Calculated properties

## Ir (Fm-3m), free-standing 4 nm thick (111) film, 18 atomic layers, 300 K, current along [1-21]
RPBE on rescaled r2SCAN geometries results
remark: not checked against measurements; a lower magnetic state may have been missed
Sharvin conductance per unit width: 87.2 G₀/nm
specific ballistic conductance Gb/A: 1.67 ×10¹⁵ S/m²
(G_bal/A)/(G_bal/A)_bulk: 0.847
(σ/τ)/(σ/τ)_bulk at equal constant τ: 0.742